First-principles data

According to PBEsol, Zr3NbN4 [Cmmm] has a cell length a of 6.381 Å, a b lattice parameter of 9.011 Å and a lattice parameter c of 3.184 Å.
At the PBE level, HfNbCN [P4/mmm] shows a cell length a of 3.185 Å, a lattice parameter c of 4.556 Å, a density of 10.69 g/cm3, a mean nearest-neighbour (NN) spacing of 2.252 Å and a shortest interatomic distance d_min of 2.252 Å.
According to r²SCAN, Al substituting for Zn (site 1 of 4) in MnZn4Se5 [Cm] (1 in 12) has a cell length a of 6.950 Å, a b lattice parameter of 4.012 Å, a lattice parameter c of 16.71 Å, a mean dopant–neighbour distance over the 4 closest atoms of 2.415 Å and a ΔV_atom/V_atom of -0.971 %.
At the PBE level, Ti substituting for Y in YF3 [Pnma] (25% Ti) shows a cell length a of 6.016 Å, a b lattice parameter of 6.815 Å, a lattice parameter c of 4.780 Å, a mean dopant–neighbour distance over the 8 closest atoms of 2.149 Å and a ΔV_atom/V_atom of -5.168 %.